Q: What does optB86b-vdW give for 7-ML WS₂ with AbA/BcB/CaC/AbA/BcB/CaC/AbA interlayer registry (stacking sequence read from the bottom up, capital letters denote anions) (remark: not checked against measurements)?
A: The cell parameter a (kept at the isolated-layer value) is 3.168 angstrom, the interlayer binding energy per interface is 25.16 meV/Å², the electrostatic potential step Δφ across the slab (vacuum above minus below) is -345.4 mV and the out-of-plane 2D polarisation (positive upwards) is -3.058 pC/m.

Task: estimate the optB88-vdW//rev-vdW-DF2 result for the reaction Ir(C2H4)2(acac)* + H* → Ir(C2H4)2* + Hacac* on Ir(111) (Hacac: acetylacetone (enol), acac: acetylacetonate) (remark: the same calculation in rev-vdW-DF2 missed its lab check; only an estimate, as no saddle converged).
Answer: energy barrier measured from the isolated adsorbed reactants 0.38 eV

Task: estimate the r²SCAN result for B on Al's site in YAl3N4 (space group Cm) (an ordered alloy, on the 2a site with 4 N neighbours at a mean 1.92 Å).
Answer: number of unpaired electrons in the +3 charge state 1, number of unpaired electrons in the +2 charge state 0.0, number of unpaired electrons in the +1 charge state 1 and number of unpaired electrons in the 0 charge state 0.0

Task: estimate the PBE0-D3(BJ)//ωB97X-D3(BJ) result for NH₂⁻ formation from AlCl₂(NH₂) by gas-phase DEA with loss of neutral AlCl₂ (remark: not checked against measurements).
Answer: thermochemical reaction threshold ΔE(0 K) 3.83 eV